Within r2SCAN, Cd4 S1 Sn1 Te4 (No. 166) (at the lattice parameters of Pb4SnSTe4) is found to have a density of states within about 0.2 eV of the Fermi level of 0.163 states/eV per atom. Within AM05, Ag2 Pd3 (No. 123) (under biaxial strain of +1% in the (001) plane) is found to have a density of states within about 0.2 eV of the Fermi level of 0.875 states/eV per atom. Within r2SCAN, Ge4 Ni2 Ru1 (No. 166) is found to have a density of states within about 0.2 eV of the Fermi level of 0.485 states/eV per atom. Within PBEsol, Au1 Rh1 Sc1 Sn1 (No. 119) is found to have a density of states within about 0.2 eV of the Fermi level of 0.600 states/eV per atom and a mean Fermi velocity of 3.470 10⁵ m/s. Within PBEsol, Bi1 La1 O2 (No. 166) is found to have a density of states within about 0.2 eV of the Fermi level of 0.149 states/eV per atom. Au2 Cu1 In2 (No. 164) was studied in PBEsol, where its density of states within about 0.2 eV of the Fermi level equals 0.230 states/eV per atom. trigonal BaSi2 (P-3m1) (-1.5% biaxial strain in the (11-20) plane) was studied in LDA, where its density of states within about 0.2 eV of the Fermi level equals 0.346 states/eV per atom and its mean Fermi velocity equals 5.839 10⁵ m/s. Ga2 In1 Mg3 Pd2 Ru1 (No. 38) was studied in r2SCAN, where its density of states within about 0.2 eV of the Fermi level equals 0.332 states/eV per atom, its shear modulus (Hill average) equals 38.76 GPa, its Young's modulus (Hill average) equals 103.0 GPa, its Poisson's ratio (Hill average) equals 0.328, its longitudinal speed of sound in a polycrystal equals 4.656 km/s and its transverse speed of sound in a polycrystal equals 2.354 km/s. Within r2SCAN, C3 Nb2 Ti2 (No. 166) is found to have a density of states within about 0.2 eV of the Fermi level of 0.460 states/eV per atom. I2 Pd1 Te1 (No. 11) was studied in LDA (remark: doubtful: this method may have relaxed the cell to another structure than the given one), where its density of states within about 0.2 eV of the Fermi level equals 0.146 states/eV per atom. Ti2CoCuAl4 (R-3m) (-0.5% biaxial strain in the (11-20) plane) was studied in r2SCAN, where its density of states within about 0.2 eV of the Fermi level equals 0.740 states/eV per atom, its energy relative to the unstrained cell equals 0.272 meV/atom and its mean in-plane stress, positive in tension equals -0.661 GPa. SrIn (P63/mmc) was studied in r2SCAN+D3(BJ)-ATM (remark: doubtful), where its density of states within about 0.2 eV of the Fermi level equals 0.537 states/eV per atom.